Simulation summary

Task: estimate the PBEsol result for monoclinic InAl3AsPSb2 [#8].
Answer: mean atomic volume 26 A^3/atom

Q: What does PBEsol give for monoclinic Na2MgZrS4 [#10] (remark: doubtful)?
A: The static dielectric constant ε_0 is 24.

Task: estimate the PBEsol result for monoclinic CsI2 [#12] (under +6.75% shear between [010] and [100]).
Answer: static dielectric constant ε_0 11

Q: What does RPA@r²SCAN give for cubic Ca2HgSi [#225]?
A: The formation energy from the elements is -0.4 eV atom⁻¹.

Q: What does HISS give for orthorhombic Zr3SiSe [#63] (ε_biax = +2.4% in the (001) plane, all other strains zero)?
A: The density of states within about 0.2 eV of the Fermi energy is 0.271 states/eV per atom, the strain energy is 18.46 meV atom⁻¹ and the mean biaxial stress (tension positive) is 5.637 GPa.

Q: What does MACE-MPA-0 (machine-learned potential) give for orthorhombic LaAg2Au2In [#44]?
A: The Θ_D (elastic) is 155.6 K.

Q: What does PBEsol give for monoclinic Pt2Pd2Ag [#12]?
A: The mean atomic volume is 15 A^3/atom.

Task: estimate the HSE06 result for monoclinic TaNb2C2 [#12].
Answer: computed energy band gap 0.0 eV

Q: What does r2SCAN give for InGa3AlSb5 [R3m] (+2% biaxial strain in the (0001) plane)?
A: The lattice constant a is 4.492 Å, the unit-cell edge length c is 53.47 Å, the density is 5.117 g/cm3, the avg. NN distance r_NN is 2.683 Å, the min. Al–1NN distance is 2.678 Å and the distance from Al to its farthest first-shell neighbor is 2.722 Å.

Q: What does r²SCAN+rVV10 give for CuNiSn4 [P4/mmm]?
A: The formation energy from the elements is 0.0 eV atom⁻¹.

Task: estimate the vdW-DF-cx result for orthorhombic Mn5Si [#65].
Answer: density of states within about 0.2 eV of the Fermi energy 1.223 states/eV per atom, spin polarisation near the Fermi level 41.94 % and maximum site-projected spin moment 2.185 μB

Q: What does PBEsol give for tetragonal LaScAs [#129] (with the lattice vectors of SrScAs)?
A: The (ρλ)_c is 17.36 10⁻¹⁶ Ω m².

Q: What does HSE06 give for hexagonal K2SeS [#186] (ε_biax = +3% in the (0001) plane)?
A: The computed smallest direct gap is 2.226 eV.

Task: estimate the PBEsol result for tetragonal BaLu2As2 [#139].
Answer: K_0 39 GPa

Q: What does PET-MAD-S 1.6 (machine-learned potential) give for orthorhombic K2Li4PSb [#25]?
A: The G_Hill is 14.99 GPa, the VRH-averaged elastic modulus E is 36.65 GPa, the isotropic Poisson ratio (VRH) is 0.222, the polycrystalline longitudinal sound velocity is 4.351 km/s, the isotropic aggregate V_S is 2.600 km/s and the Θ_D (elastic) is 296.1 K.

Task: estimate the PBEsol result for orthorhombic CsRbAgSb [#40] (ε_biax = +3% in the (001) plane, all other strains zero) (remark: without LO-TO splitting).
Answer: top zone-centre optical mode 182 1/cm

Q: What does PET-OMAD-S (machine-learned potential) give for tetragonal VMoPd [#129]?
A: The mean atomic volume is 14 A^3/atom.

Task: estimate the HSE06 result for tetragonal ZrO2 [#137].
Answer: computed energy band gap 5.7 eV
Experiment gives ZrO2 (P42/nmc) a band gap of 5.8 eV (tetragonal).

Q: What does LDA give for rhombohedral CsRbHCl [#160]?
A: The elastic stiffness c33 is 23.97 GPa, the elastic stiffness c44 is 13.25 GPa, the isotropic Poisson ratio (VRH) is 0.272, the polycrystalline longitudinal sound velocity is 2.796 km/s, the isotropic aggregate V_S is 1.565 km/s and the Θ_D (elastic) is 164.8 K.

Task: estimate the r2SCAN result for rhombohedral Y4Ga2Al [#166].
Answer: mean atomic volume 25 A^3/atom

Task: estimate the PBEsol result for Zr4ZnInN2 [P-6m2].
Answer: computed energy band gap 0.0 eV

Task: estimate the PBEsol result for rhombohedral NaCoF6 [#148].
Answer: K_0 10 GPa

Q: What does PBEsol give for hexagonal KBrF2 [#194]?
A: The average ε_∞ is 2.218, the static refractive index n(0) averaged over directions is 1.489 and the refractive index difference n_e − n_o is 0.216.

Task: estimate the GFN1-xTB (tight binding) result for tetragonal Nb7Mo [#139].
Answer: K_0 111 GPa

Q: What does r²SCAN+rVV10 give for tetragonal CaIrRuGe2 [#119] (with the lattice vectors of CaCoRuGe2)?
A: The density of states within about 0.2 eV of the Fermi energy is 0.501 states/eV per atom.

Task: estimate the HSE06 result for trigonal SnSiC [#164] (under uniaxial strain of +3% in the [1-100] direction) (remark: without LO-TO splitting).
Answer: top zone-centre optical mode 884 1/cm

Q: What does PBEsol give for tetragonal CdAs2 [#98] (3 GPa)?
A: The elastic stiffness c33 is 111.4 GPa, the elastic stiffness c44 is 35.12 GPa and the isotropic Poisson ratio (VRH) is 0.358.

Q: What does r2SCAN give for tetragonal Ta3MoW4 [#123]?
A: The mean atomic volume is 17 A^3/atom.

Task: estimate the r2SCAN result for Si3GeSn2 [I-4m2] (+3% biaxial strain in the (001) plane, other dimensions held).
Answer: avg. NN distance r_NN 2.571 Å, min. Sn–1NN distance 2.625 Å and distance from Sn to its farthest first-shell neighbor 2.627 Å

Task: estimate the HSE06 result for monoclinic Cd2Si2PSb2As [#5].
Answer: frequency of the highest optical mode at Γ in the computed cell 439.4 1/cm and alloy formation enthalpy from the C2 parent compounds Cd2Si2PAs3 and Cd2Si2PSb3 23.75 meV atom⁻¹

Task: estimate the QSGW result for Rb2AuH5 [I4mm].
Answer: computed energy band gap 4.4 eV

Task: estimate the PET-OMAD-S (machine-learned potential) result for BaInSnH [P3m1].
Answer: G_Hill 22.94 GPa, VRH-averaged elastic modulus E 56.95 GPa, elastic stiffness c11 87.24 GPa, elastic stiffness c12 29.27 GPa, elastic stiffness c13 22.20 GPa and elastic stiffness c33 38.29 GPa